Calculated properties

Task: estimate the HSE06-D3(BJ)//r2SCAN+rVV10 with a ωB97M-V cluster correction result for the etch step (*O)2(*SiH)SiH + HCl(g) → (*O)(*SiH)SiHCl + *OH (HCl breaking the Si-O back bond; O inserted in two of its back bonds) on H/Si(100)-(2×1) with H-Si-Si-H dimers (1.18 nm² surface cell) (remark: not checked against measurements).
Answer: adsorption energy E_ads before reaction (negative = exothermic) -0.28 eV and reaction energy ΔE_r (product relative to isolated reactants) -0.09 eV

Q: What does optB88-vdW//r2SCAN+rVV10 give for the reaction C6H9* + H2O → hexyne + OH* at a full inhibitor layer of 3-hexyne (bound by hexyne → C6H9* + ½ H2; 2.7 per nm²) on clean Cu(111) (1.48 nm² supercell) (remark: r2SCAN+rVV10 missed its lab check on layers' densities and losses)?
A: The energy of the adsorbed products relative to the separated reactants is -0.84 eV, the reaction energy between isolated reactants and isolated products is 0.51 eV and the E_des of the gaseous product is 1.35 eV.

Task: estimate the r2SCAN+rVV10 result for the reaction Si-C + NH3 → Si-NH2 + H-C of one molecule with one Si-C bond in SiBCN glass (H atomic fraction 8%, model stoichiometry Si28B24N54C8H10) (attack on Si bonded to 3 N and 1 C, cleaving one typical 1.88 Å bond to C that carries 1 B and 3 Si, at 77°, 99° and 115° to that bond) (remark: barely checked against measurements; the glass is a bond-switching model; other bonds change too; this glass's gap and easiest reactions may be those of defects; probably about 0.2 eV too low, to judge by coupled cluster on molecules; the highest of 2 saddles; the H passes by way of another atom; a higher saddle may lie on the way; the search may have missed a lower form; counted from a lower form of the glass).
Answer: E(TS) − E(free molecule) − E(empty glass) 2.90 eV

Q: What does ωB97M-V/C-PCM//B3LYP-D4 give for Si(CH3)3(NHSi(NH2)3) + H2O → Si(CH3)3(NH2) + Si(OH)(NH2)3 (in water) (solutes in molecular (undissociated) form, 1 M in pure water, implicit solvation only) (remark: checked against only a few measurements)?
A: The Gibbs free energy change for the reaction at 25 °C is -47.4 kJ/mol.

Q: What does r2SCAN+rVV10 give for tetragonal (P42/nmc) HfO2 with Sc on 6.25% of the cation sites and compensating vacancies on 1.56% of the O sites (clamped to the polar phase's (111) plane at -3% biaxial strain, in its own lowest orientation, one quasi-random Hf30Sc2O63 cell) (remark: not checked against measurements; the tetragonal cell is distorted, and is tetragonal only on average)?
A: The tr(ε_∞)/3 is 4.59.

Q: What does HSE06-D3(BJ)//r2SCAN+rVV10 give for the reaction Ga(CH3)3(g) → Ga(CH3)2* + CH3* (dissociative adsorption; Ga(CH3)2 goes to the N rest atom and CH3 to the Ga adatom) at an adatom and the nearest rest atom (bare Ga and bare N) on GaN(000-1)-(2×2)-Ga_ad, clean surface (1.05 nm² surface cell) (remark: r2SCAN+rVV10 missed its lab check on barriers)?
A: The ΔE‡ (from the adsorbed state) is 0.02 eV, the ΔE‡ measured from the infinitely separated reactants is -2.52 eV and the activation energy for the back reaction is 1.29 eV.

Q: What does transition-state theory on ωB97M-V//r2SCAN+rVV10 give for the ligand transfer F* + SiHCl(CH3)2 → H* + SiFCl(CH3)2, which hands H to the added Al atom (originally bonded to 5 F) on α-AlF3(01-12) with one added AlF3 unit (1.92 nm² cell) (remark: r2SCAN+rVV10 missed its lab check on barriers; a lower path may exist; the barrier may be largely the molecule's release from another site)?
A: The log10 of the rate per vacant site in s⁻¹ for barrier crossing from the gas phase, 1 Torr and 150 °C is -12.2, the log10 of the rate per vacant site in s⁻¹ for barrier crossing from the gas phase, 1 Torr and 250 °C is -9.9, the log10 of the rate per vacant site in s⁻¹ for barrier crossing from the gas phase, 1 Torr and 350 °C is -8.2, the log10 of the unimolecular rate constant in s⁻¹ at 150 °C, adsorbed state to transition state is -11.8, the log10 of the unimolecular rate constant in s⁻¹ at 250 °C, adsorbed state to transition state is -7.3 and the log10 of the unimolecular rate constant in s⁻¹ at 350 °C, adsorbed state to transition state is -4.1.

Task: estimate the DFT-r2SCAN result for substitutional Cl at the O site in a-InGaZnO with In:Ga:Zn = 2:3:1 (charge +1, as a chloride ion, with Cl bonded to Ga at 2.28 Å, In at 2.43 Å) (remark: a learned potential made the glass).
Answer: highest harmonic wavenumber of the defect with the host atoms frozen 307 1/cm and net atomic charge of that Cl from Bader analysis -0.62 e

Task: estimate the rev-vdW-DF2 result for the band of the bend of OH bonded to Al (mixed with the Al-O stretch of OH bonded to Al; 6 modes per cell) on AlN(10-10) with OH and H coadsorbed one per site on all first-layer Al and N atoms respectively (cell area 0.9 nm²).
Answer: harmonic vibrational frequency (intensity-weighted average) 847 1/cm

Q: What does RPBE//rev-vdW-DF2 give for the reaction Sc(MeCp)2* → Sc(cyclo[C(CH2)CHCHCHCH])(MeCp)* + H* on Sc/Si-terminated ScSi(010) (axes c < a < b) (remark: this method puts whole depositions too far uphill)?
A: The ΔE_rxn (species adsorbed separately) is 0.20 eV.

Q: What does harmonic transition-state theory on optB88-vdW//rev-vdW-DF2 give for the reaction TiNCl2* + H* → TiNCl* + HCl* on N/Ti-terminated TiN(100) (remark: the same calculation in rev-vdW-DF2 missed its lab check on barriers; freeing the products takes more than this barrier; only an estimate, as no saddle converged; a reactant or product has no intact minimum)?
A: The log10 of the forward rate constant in site⁻¹ s⁻¹ at 200 °C and unit coverages is -12.6, the log10 of the forward rate constant in site⁻¹ s⁻¹ at 300 °C and unit coverages is -7.8 and the log10 of the forward rate constant in site⁻¹ s⁻¹ at 400 °C and unit coverages is -4.5.

Task: estimate the DD-RSH-CAM result for interstitial Li in monoclinic HfO2 (P21/c) (remark: a lower state may be missing; the carriers may be the host's own; this method missed its lab check on levels).
Answer: photoluminescence linewidth at room temperature for recombination of a valence-band hole with the defect in charge state 0 0.65 eV

Q: What does detailed balance with unit sticking on r2SCAN+rVV10//rev-vdW-DF2 give for N2H4 on the mixed hafnium/nitrogen-terminated HfN (100) surface (remark: the same calculation in rev-vdW-DF2 missed its lab check on binding energies; the program warned about an electronic state)?
A: The log10 k_des(200 °C) in s⁻¹ is 0.9, the log10 k_des(300 °C) in s⁻¹ is 3.7 and the log10 k_des(400 °C) in s⁻¹ is 5.6.

Q: What does r2SCAN+rVV10//rev-vdW-DF2 give for the net deposition reaction W(C6H6)2 (g) + 4 SiH3Cl (g) -> WSi2 (s) + 2 SiCl2 (g) + 6 C2H2 (g) + 6 H2 (g) (remark: this method missed its lab check, putting depositions too far uphill)?
A: The reaction energy (electronic) is 14.29 eV, the ΔG at 200 °C with each gas at 1 bar is 7.12 eV, the ΔG at 300 °C with each gas at 1 bar is 5.79 eV and the ΔG at 400 °C with each gas at 1 bar is 4.44 eV.

Q: What does r2SCAN-D4//ωB97X-D3(BJ) give for gaseous As(NH2) (name: amidoarsenic) (remark: not checked against measurements; a ground state's spin is unsure)?
A: The IP_vert is 7.89 eV, the adiabatic ionization potential is 7.59 eV, the EA_vert is 0.61 eV and the adiabatic electron affinity is 0.67 eV.

Task: estimate the rev-vdW-DF2//r2SCAN+rVV10 result for (cyclopentadienyl)tris(dimethylamido)zirconium adsorbed on amorphous SiO2 with 4.1 OH per nm² (1.45 nm² cell) (remark: not checked against measurements; one patch of a glass that a learned potential made; the slab has a lower form).
Answer: energy of molecular adsorption, with negative values meaning bound -1.22 eV

Task: estimate the LC-ωPBE-D3(BJ)/SMD//B3LYP-D4 with no outer waters result for the aqueous conversion of [In(C6H4O2)(H2O)4]⁺ (octahedral, singlet, ligand bound by 2 phenolic O) to [In(C6H5O2)(OH)(H2O)4]⁺ (octahedral, singlet, ligand bound by 1 phenolic O, protonated at phenolic O) (balanced by liquid water; ligand, in any protonation state: catecholate) (remark: not checked against measurements).
Answer: standard Gibbs free energy change at 25 °C 24.4 kJ/mol

Task: estimate the DFT-r2SCAN result for Ta substituting for Ti in titanium trialuminide (I4/mmm, #139) (chemical-potential range limited by precipitation of the pure elements or by vacancies forming spontaneously, without other compounds as competing phases) (remark: not checked against measurements).
Answer: dissolution energy of Ta from bulk Ta (Ti-rich) 0.18 eV and dissolution energy of Ta from bulk Ta (Al-rich) -1.55 eV

Q: What does DFT-PBEsol give for Cl substituting for Co at the Σ9 (221)[1-10] symmetric tilt grain boundary in fluorite CoSi2 (one segregated atom for every 1.27 nm² of boundary) (remark: not checked against measurements)?
A: The ΔE_seg for the lowest-energy segregation site, bulk CoSi2 substitutional reference (negative = attractive) is -0.22 eV.

Task: estimate the r2SCAN+rVV10 result for a surface O atom (bonded to 2 H and Zr; donating an H bond to O; level with the surface's top heavy atom; one of 3 alike) of ZrO2(-111) (monoclinic, hydroxylated, 2.3 terminal OH + 2.3 bridging OH + 2.3 H2O per nm²).
Answer: min. O-H bond distance 0.97 angstrom, longest O–H bond length 1.01 angstrom, d(O–Zr) 2.32 angstrom and r(H···O) as hydrogen-bond donor 1.65 angstrom

Q: What does r2SCAN ΔSCF on r2SCAN+rVV10 geometries give for a surface Si atom (bonded to 4 N; 2.6 Å below the surface's top heavy atom) of amorphous Si2N2O with 1.7 NH2, 3.4 OH and 3.4 NH per nm² (remark: its lab check passed, but had no case like this; one small patch, and a learned potential made the glass; the surface is metastable, as it has a lower form)?
A: The silicon 2p3/2 ionisation energy referred to the vacuum level and calibrated against one measured line is 106.60 eV, the Si 2p3/2 binding energy shift relative to the substrate peak is -0.06 eV, the initial-state contribution to the Si 2p3/2 core-level shift relative to the substrate peak is 0.01 eV and the screening component of the substrate-referenced silicon 2p3/2 binding-energy shift is -0.07 eV.

Q: What does optB88-vdW//rev-vdW-DF2 give for the dissociation of adsorbed CHCCCH2CHCO into adsorbed CHCCCH2CHC and O on Rh(211) (remark: not checked against measurements)?
A: The ΔE_rxn (species adsorbed separately) is -0.37 eV.

Task: estimate the DFT-r2SCAN result for Hf0.5Zr0.5O2 in the polar orthorhombic (Pca2₁) phase with anion-site N (6.25%) and compensating vacancies on 3.12% of the O sites (at zero stress, single quasirandom Hf16Zr16O58N4 supercell without domain walls, tensor axes: 1 long axis, 3 along P (P = 0 in fluorite)) (remark: not checked against measurements).
Answer: e31 piezoelectric coefficient -0.66 C/m2, e32 piezoelectric coefficient -1.08 C/m2, e15 piezoelectric coefficient -0.08 C/m2 and e24 piezoelectric coefficient 0.93 C/m2

Q: What does r2SCAN-D4//ωB97X-D3(BJ) give for the gas-phase dissociative electron attachment e⁻ + CrO2H(OiPr) → CrO2(OiPr)⁻ + H (remark: not checked against measurements; the double hybrid and the other functionals disagree)?
A: The thermochemical threshold E_th(0 K) is 0.28 eV.

Q: What does DFT-HSE06 give for Cl on O's site in amorphous In-Ga-Zn oxide (In:Ga:Zn = 2:1:1) (at an O site originally bonded to Ga at 1.83 Å, Ga at 1.84 Å, Zn at 2.03 Å) (remark: a learned potential made the glass; not checked against measurements; one site in one model)?
A: The energy of the oxygen vacancy filling reaction with half a molecule of Cl2 (defect charge 0 unfilled and +1 filled, Fermi level at the conduction band minimum, negative if favoured) is -1.47 eV and the energy of the oxygen vacancy filling reaction with half a molecule of Cl2 (defect charge +2 unfilled and +1 filled, Fermi level at the conduction band minimum, negative if favoured) is -0.69 eV.

Task: estimate the HISS + transition-state theory with a kT/h prefactor result for a near-interface V_O at Si(001)/SiO2, interface model 2 (1.4 Å into the amorphous SiO2 from interface 1, total charge 0, reaction: Si-Si + H2O → Si-OH + H-Si) (remark: one path at one site in one model; the reactants have a lower arrangement; not checked against measurements).
Answer: base-10 logarithm of the zero-point-corrected forward rate in s⁻¹ at 125 °C -2.7 and base-10 logarithm of the zero-point-corrected forward rate in s⁻¹ at 400 °C 3.9

Q: What does DD-PBE0 give for a single H2O inserted as an intact molecule or an OH pair into a low-density (4.75 g/cm³) a-InGaZnO4 model (at a site beside a void where it rests at charge 0 as two hydroxyls, with O bonded to Zn at 2.08 Å, In at 2.22 Å, Zn at 2.23 Å, and O bonded to Zn at 2.01 Å, In at 2.36 Å, In at 2.37 Å) (remark: a learned potential made the glass; not checked against measurements, and a related check on crystals missed; one site in one model)?
A: The reaction energy for dissociation of the molecule into two hydroxyls is -0.53 eV.

Q: What does ωB97M-V//ωB97X-D3(BJ) give for the reaction SF2Cl⁺(g) → SF2⁺(g) + Cl(g) (remark: not checked against measurements)?
A: The dissociation energy at 0 K is 3.00 eV.

Q: What does rev-vdW-DF2 give for HCHO adsorbed on Si/Ti-terminated C54-TiSi2(131) (axes a < b < c)?
A: The ΔE_ZPE,ads is 0.1 eV, the q_Bader(ads) is -1.08 e, the ΔΦ_ads at an area of 1.11 nm² per adsorbate is 0.09 eV and the highest-frequency harmonic mode of the adsorbate is 2950 1/cm.

Task: estimate the RPBE//r2SCAN+rVV10 result for the reaction HCl(g) → Cl(surface) + 1/2 H2(g) on initially bare Al(100), after adsorbing 18.9 Cl per nm² (1.27 nm² cell) (remark: r2SCAN+rVV10 missed its lab check; a rebuilt layer, which a real surface needn't reach).
Answer: mean reaction energy between zero coverage and this coverage -0.81 eV

Task: estimate the DFT-r2SCAN result for F substituting for O next to Ga substituting for Hf in HZO (Pc, #7) (polar orthorhombic polymorph, (001) planes occupied alternately by hafnium and zirconium, defect of net charge 0 at the oxygen position 2.04 to 2.13 Å from 2 Hf and 2.17 Å from 1 Zr).
Answer: O Bader charge (one atom, 1.9 Å from the defect center) -1.33 e, O Bader charge (one atom, 2.0 Å from the defect center) -1.31 e, O Bader charge (one atom, 2.1 Å from the defect center) -1.32 e, O Bader charge (one atom, 2.6 Å from the defect center) -1.32 e, Zr Bader charge (one atom, 2.8 Å from the defect center) 2.68 e and Hf Bader charge (one atom, 2.9 Å from the defect center) 2.68 e

Q: What does r2SCAN-D4//ωB97X-D3(BJ) give for the vapor-phase elimination of atomic Cl from SF4Cl to give SF4 (remark: not checked against measurements)?
A: The ΔE_diss(0 K) is 0.59 eV.